Calculated properties

Calculations on an Ag substitutional on Hf in Hf1 O2 (P4_2/nmc, tetragonal) (chemical potentials referenced to the elemental phases) with r2SCAN with HSE06 band edges (remark: not checked against measurements) yield a midgap formation energy of 9.58 eV and a lowest-formation-energy charge state at midgap of -3 e. Calculations on a surface O atom (bonded to 2 Sn, and to Ga of the adsorbate; 0.7 Å below the adsorbate-free surface's top heavy atom) beside the adsorbed product of the step O-H* + GaMe3 → O-GaMe2* + CH4 on rutile SnO2(110) hydroxylated to 4.7 terminal OH and 4.7 bridging OH per nm² (adsorbed at an areal density of 0.78/nm²) with PBEsol ΔSCF on r2SCAN+rVV10 geometries (remark: its lab check passed, but had no case like this; the product may have lower forms) yield a binding energy Eb of the oxygen 1s level with respect to the vacuum level of the surface without adsorbates (calibrated to one measured line) of 536.01 eV and an O 1s relative binding energy (substrate line set to zero) of 0.07 eV. With LC-ωPBE-D3(BJ)/SMD//B3LYP-D4 with no outer waters, we obtain for the aqueous conversion of [Sn(NO3)(OH)(H2O)] (roughly pyramidal, with the ion at the apex, singlet, ligand bound by 2 O) to [Sn(NO3)(OH)(H2O)3] (square pyramidal, singlet, ligand bound by 1 O) (balanced by liquid water; ligand, in any protonation state: nitrate) (remark: not checked against measurements) a standard Gibbs free energy change at 25 °C of 25.7 kJ/mol. With RPBE on r2SCAN geometries, we obtain for an Ag substitutional on Nb in Al3 Nb1 (I4/mmm, tetragonal) (remark: not checked against measurements) an Ag impurity formation energy, referenced to bulk Ag and bulk Nb of 2.38 eV. Calculations on rhodium thermal ALD on the Rh(111) surface by alternating RhF6 and HCOOH pulses (doses: 10 Pa for 2 s then 100 Pa for 10 s, with 5 s purges) with a mean-field microkinetic model on r2SCAN+rVV10//rev-vdW-DF2 (worse than guessing on published processes) (remark: this model missed its lab check; saturation is unsure, as dense layers rebuild the surface; the slab's lower magnetic state isn't used; the window has gaps; near this end, the outcome rests on a by-product's vapour pressure, which is very unsure; near this end, the cycles swing, perhaps falsely, and their mean is taken) yield a low-temperature edge of the ALD window for temperatures scanned from 50 to 400 °C of 175 °C. Calculations on MoO2Br2 adsorbed on Si-terminated Mo3Si(110) precovered with 11.8 O per nm² (slab cell with a surface area of 1.35 nm²) with RPBE//rev-vdW-DF2 (remark: the same calculation in rev-vdW-DF2 missed its lab check on clean surfaces; the surface itself rearranges; the layer rearranges into a higher form than its reference, and a lower one may exist; the layer has a lower arrangement that the search missed) yield an Ead (negative = bound) of 0.11 eV. Calculations on wurtzite Zn0.67Mg0.33O with 16.7% Ca on the cation sublattice (σ = 0, Zn24Mg16Ca8O48 SQS (one configuration), homogeneous P reversal, wurtzite → h-BN-like → inverted wurtzite) with HSE06 on r2SCAN+rVV10 geometries (remark: not checked against measurements; probably an upper bound) yield a barrier height for polarization switching of 40.0 meV per formula unit. Calculations on a Ti substitutional on Al next to a Sc substitutional on Al in wurtzite AlN (q = 0, S = 1/2, approximate Cs symmetry) with r2SCAN on HSE06 geometries yield a sum of Al atomic spin populations of 0.06 electrons, a sum of N atomic spin populations of 0.10 electrons, a sum of Sc atomic spin populations of 0.05 electrons and a sum of Ti atomic spin populations of 0.79 electrons. Calculations on the reaction in which ClO⁻ in water oxidizes the silicon–silicon bond of the Si model cluster SiF3-SiH3 (stepwise oxidation mechanism, 3 additional explicit waters, etchant concentration 1 mol/L) with r2SCAN-D4/SMD//B3LYP-D4 (remark: this method missed its lab check; another saddle is lower in this method; only the oxidant's O transfer was searched, and its Cl transfer may be much faster) yield an overall free-energy barrier ΔG‡ (25 °C, largest climb from the reactants or any earlier minimum) of 45.5 kJ/mol and a log10 of the reaction rate per bond in 1/s from the Eyring equation at 25 °C with 1 M etchant of 4.8. With HSE, we obtain for a missing Zr atom next to a W substitutional on Hf in Hf1 O4 Zr1 (Pc, monoclinic) (polar orthorhombic phase, Hf and Zr in alternate (001) planes, charge -1, spin 1/2, about C1 symmetry, nucleus: Zr with 7 O at 2.00 to 2.29 Å, 2.13 Å from the atom with the most spin) (remark: this charge is never the stable one; the isotropic part lacks core polarization) a ⁹¹Zr anisotropic hyperfine coupling constant b (A∥ = a + 2b) of -1.22 MHz. Calculations on the etch step (*O)3SiF + H2O(g) → (*O)2SiF(OH) + *OH (H2O breaking the Si-O back bond; biaxially strained by -2%) on α-cristobalite SiO2(101) surface with 4.9 single silanols/nm² (A_cell = 1.57 nm²) with transition-state theory on HSE06-D3(BJ)//r2SCAN+rVV10 (remark: r2SCAN+rVV10 missed its lab check on barriers; a higher saddle may lie on the way) yield a common logarithm of the rate in s⁻¹ per empty site for crossing the barrier from the gas at 1 Torr and 25 °C of -18.1, a common logarithm of the rate in s⁻¹ per empty site for crossing the barrier from the gas at 1 Torr and 250 °C of -9.6, a common logarithm of the rate in s⁻¹ per empty site for crossing the barrier from the gas at 1 Torr and 600 °C of -4.9, a log₁₀ of the surface reaction rate constant k (s⁻¹) from the adsorbed state at 25 °C of -18.1, a log₁₀ of the surface reaction rate constant k (s⁻¹) from the adsorbed state at 250 °C of -5.3 and a log₁₀ of the surface reaction rate constant k (s⁻¹) from the adsorbed state at 600 °C of 1.5. Calculations on the reaction Al(N(CH3)2)2(Me-amd)* → Al(N(CH3)2)(Me-amd)* + N(CH3)2* on Al/Cu-terminated θ-CuAl2(101) (Me-amd: N,N'-dimethylacetamidinate) with harmonic transition-state theory on rev-vdW-DF2 (remark: this method missed its lab check on barriers) yield a log10 of the rate constant of the forward reaction in s⁻¹ at 200 °C of 9.5, a log10 of the rate constant of the forward reaction in s⁻¹ at 300 °C of 10.6, a log10 of the rate constant of the forward reaction in s⁻¹ at 400 °C of 11.4, a log10 of the reverse reaction rate per site in s⁻¹ at unit coverages and 300 °C of 4.6 and a log10 of the reaction probability per gas-surface collision at 300 °C of 0.0. With r2SCAN-D4//ωB97X-D3(BJ), we obtain for gaseous WCl5(NMe3)⁻ (triplet, anion of: pentachloro(trimethylamine)tungsten) (remark: the singlet is spin-contaminated, so the true gap is probably about twice this) an E(singlet) − E(triplet) of 0.34 eV. With r2SCAN ΔSCF, we obtain for Si on the Hf site next to an Al substitutional on Si in hafnon (HfSiO4) (charge -1, atom: Si with 5 O at 1.70 to 1.91 Å and 1 Si at 2.55 Å, part of the defect) (remark: such values missed their lab check; the frozen core may make Si's shifts 10 to 20% too large) a Si 2p core-level binding energy shift from the defect-free crystal of 1.78 eV, an initial-state term of ΔEB(Si 2p) (defective minus perfect crystal) of 2.07 eV and a screening contribution to the Si 2p binding-energy shift with respect to the pristine crystal of -0.29 eV. Calculations on a shorted capacitor of polar (Pca21) Hf0.5Zr0.5O2 (111) between Ir(111) electrodes (6 cation planes thick, ordered alloy, fcc Ir strained to fit the film, abrupt single-domain model, polarization counted from cubic fluorite, with 1/2 O added for each outermost cation at its top interface, polarized toward the top interface, at the interface that the polarization points away from) with r2SCAN+rVV10 (remark: not checked against measurements) yield a N_contacts/A for Zr(film)–Ir(electrode) of 13.3 per nm², a shortest Zr(film)–Ir(electrode) distance of 3.07 Å and an average length of interfacial contacts between Zr atoms of the film and Ir atoms of the electrode of 3.41 Å. Calculations on the loss of H⁺ from [Y(C2H4NO2)(H2O)6]²⁺ to form [Y(C2H4NO2)(OH)(H2O)5]⁺ in aqueous solution (ligand, in any protonation state: glycinate) with ωB97M-V/C-PCM//B3LYP-D4 with no outer waters and a literature proton hydration energy (remark: the same calculation in ωB97M-V/SMD missed its lab check) yield an acid dissociation exponent at 25 °C of 4.1. With DD-RSH-CAM, we obtain for an As substitutional on Zn in Mg1 Se4 Zn3 (P-43m, cubic) (alloy with an ordered atomic arrangement) a nearest-neighbor As-Se distance (charge state 0) of 2.52 Å, an off-center displacement of As (charge state 0) of 0.66 Å, a nearest-neighbor As-Se distance (charge state -1) of 2.55 Å, an off-center displacement of As (charge state -1) of 0.84 Å, a nearest-neighbor As-Zn distance (charge state -2) of 2.46 Å and an off-center displacement of As (charge state -2) of 1.29 Å. Calculations on the recoil ejection of InF from the surface of initially bare amorphous InGaZnO4, then modified (O replaced by 2 F: 7.7 per nm²) (kick along the outward normal to the group InF as a whole with ligands that it shared with its neighbours, which has 2 In-O, 3 In-F and 1 F-Zn bonds to the surface and whose In lies 1.78 Å below the highest atom, 1.16 nm² cell at 0 K) with PBEsol on r2SCAN geometries (remark: not checked against measurements; a learned potential made the glass) yield an energy to remove a neutral InF fragment to infinity without any relaxation of 8.84 eV. With r²SCAN, we obtain for an O atom (bonded to 2 In, 1 Ga and 1 Zn; to 3 In and 1 Zn without the defect; 1.91 Å from the defect) at an O vacancy (charge +2; the missing O was bonded to 1 In, 1 Ga and 1 Zn; nearest metals Ga at 1.8 Å, Zn at 2.1 Å, In at 2.4 Å, Zn at 3.3 Å and In at 3.4 Å) in amorphous oxide with a metal composition of In:Ga:Zn = 5:1:3 (remark: not checked against measurements; a learned potential made the glass; without the cell's charged background, about 0.2 eV higher per unit of positive charge; with the core hole its sign may differ) an initial-state chemical shift of the O 1s binding energy from its mean in the defect-free film of 0.21 eV and an initial-state O 1s core-level shift (CLS) from the same atom's binding energy in the pristine structure of 0.19 eV. Calculations on CH3CH2OH* dissociation to CH3CHOH* and H* on Ru(0001) with 1.9 preadsorbed methylcyclopentadienyl groups per nm² (slab cell with a surface area of 1.59 nm²) with optB88-vdW//rev-vdW-DF2 (remark: not checked against measurements) yield a reaction energy relative to isolated adsorbed species, without coadsorbate interactions of -0.04 eV. With ωB97M-V/C-PCM//B3LYP-D4 with no outer waters, we obtain for the stepwise complex formation reaction [GaI(H2O)5]²⁺ + I⁻ ⇌ [GaI2(H2O)4]⁺ + H2O in aqueous medium (remark: the same calculation in ωB97M-V/SMD missed its lab check) a log10 of the stability constant at 25 °C of 2.9. Calculations on C interstitial near the 4H-SiC(11-20)/nitrided SiO2 interface (0.1 Å from interface 2 inside amorphous SiO2, coordinated by 1 H + 1 N + 1 Si in the +2 charge state and by 1 O + 2 Si in the -2 state) with HISS (remark: one site in one model; includes a wider rearrangement of the stack; its rebonding leaves an atom further out short of a bond; the defect moves or rebonds away from this site; the same calculation in HSE06 missed its lab check) yield a Hubbard U of the defect level, U_eff, with q = 0 as the middle charge state of 3.88 eV. Calculations on CO2* → CO* + O* over Ir(211) with a CO precoverage of 7.3 per nm² (slab cell with a surface area of 1.09 nm²) with harmonic transition-state theory on RPBE//rev-vdW-DF2 (remark: the layer rearranges into a lower form than its reference; the layer has a lower arrangement that the search missed; the barrier may be too high, as the path starts above the reactants' lowest state; counts from the reactant's rearranged layer; the reactant is unbound in this method, so this means little) yield a log10 of the rate constant of the forward reaction in s⁻¹ at 200 °C of 5.2, a log10 of the rate constant of the forward reaction in s⁻¹ at 300 °C of 6.7 and a log10 of the rate constant of the forward reaction in s⁻¹ at 400 °C of 7.8. With LAK on r2SCAN geometries, we obtain for an In atom (bonded to 5 O; 3.41 Å from the defect) at interstitial H (charge -1; as a hydroxyl; nearest metals Zn at 2.0 Å, Zn at 2.3 Å, Zn at 2.5 Å, Zn at 2.5 Å and Zn at 2.8 Å) in amorphous In-Zn oxide (In:Zn = 1:5) (remark: such values missed their lab check, which had only other elements; a learned potential made the glass; it may ionize in a larger cell; metals trap two of the electrons, and in HSE06 such forms are almost never as stable as charge +1) a ¹¹⁵In NQCC (C_Q) of -124 MHz. Calculations on Ga interstitial in a-La2Si2O7 (charge state +3, averaged over cells) with r2SCAN+rVV10 on r2SCAN geometries (remark: not checked against measurements; a learned potential made the glass; a lower path may be missing) yield an Em for migration 10 Å away from the lowest-energy site of 3.35 eV. Calculations on an O atom (bonded to 2 Ga and 1 Zn; 2.80 Å from the defect) at an O vacancy (charge +2; the missing O was bonded to 2 Ga and 1 Zn; nearest metals Zn at 2.0 Å, Ga at 2.4 Å, Ga at 3.0 Å, Zn at 3.5 Å and In at 3.6 Å) in amorphous oxide with a metal composition of In:Ga:Zn = 1:4:1 with HSE06 on r2SCAN geometries (remark: such values missed their lab check; a learned potential made the glass) yield a ¹⁷O quadrupolar coupling constant C_Q of 5.12 MHz. With HSE06 on r2SCAN geometries, we obtain for an H atom (neighbours Ga at 1.58 Å (which has 3 O), In at 2.17 Å (5 O); nearest O at 2.44 and 2.59 Å) at an O vacancy with one H 3.0 Å away (charge -1; as H on metal; the missing O was bonded to 3 Ga; the metals nearest to the vacant site are Ga at 1.4 Å, Ga at 1.7 Å, Ga at 2.2 Å, Ga at 3.5 Å and Ga at 3.5 Å) in non-crystalline In-Ga oxide of metal composition In:Ga = 1:5 (remark: such values missed their lab check, which had only other elements; a learned potential made the glass; metals trap two of the electrons, and in HSE06 such forms are almost never as stable as charge +1; includes a lasting rearrangement of the glass) a quadrupolar coupling C_Q(²H) of 0.082 MHz and an EFG asymmetry parameter η of 0.13. With HSE, we obtain for interstitial O near the a-Al2O3/a-InGaZn4O7 interface (6.7 Å into amorphous InGaZn4O7 from interface 1, bonded to 2 O at charge +2 and to 1 Ga + 1 In + 2 Zn at charge -2) (remark: one site in one model; a metastable level; the glass itself may hold the carrier; this method missed its lab check; includes rebonding) a ΔQ (0/-1) of 13.8 amu^½ Å. Calculations on a Sc substitutional on Al in alpha-Al2O3 (R-3c, rhombohedral) (q = -1, S = 1/2, no electron-phonon scattering, defect density 1e20 cm⁻³, orientational average) with HSE06 (partly with r2SCAN force constants) + T-matrix and Boltzmann transport (remark: the same calculation in r2SCAN missed its lab check on dopants that give free carriers; the defect's scattering is probably a little low; leaves out scattering by the defect's spin or reorientation) yield a kL (T = 200 K) of 48.7 W m⁻¹ K⁻¹, a kL (T = 400 K) of 21.5 W m⁻¹ K⁻¹ and a kL (T = 600 K) of 14.5 W m⁻¹ K⁻¹. With r2SCAN+rVV10, we obtain for Sr on Sb's site in orthorhombic Sb2Se3 (Pnma) (on the 4c site with 6 Se neighbours at a mean 2.95 Å) a nearest-neighbor Sr-Se distance (charge state +1) of 3.04 Å, an off-center displacement of Sr (charge state +1) of 0.70 Å, a nearest-neighbor Sr-Se distance (charge state -1) of 3.07 Å and an off-center displacement of Sr (charge state -1) of 0.43 Å. Calculations on a Ta interstitial in MgAl2O4 spinel with DD-RSH-CAM (remark: a lower state may be missing; spin-orbit coupling matters here, and is left out; less sure for a partly filled d or f shell; an unsure finite-size correction; the host's gap may be too wide; this method missed its lab check) yield a trap level Et − Ev (+4/+5) of 3.87 eV and a trap depth Ec − Et (+4/+5) of 5.37 eV. Calculations on vacancy-assisted Y migration in N1 Ta1 (P-6m2, hexagonal) (occupying the Ta lattice site, associated with a missing Ta atom) with r²SCAN yield a q_Bader(Y) at the transition state of 1.70 e, a transition-state yttrium magnetic moment of 0.02 μB, a transition-state relaxation volume of 4.5 Å^3, a d_min(Y-N) at the TS of 2.27 Å and a d_min(Y-Ta) at the TS of 2.88 Å.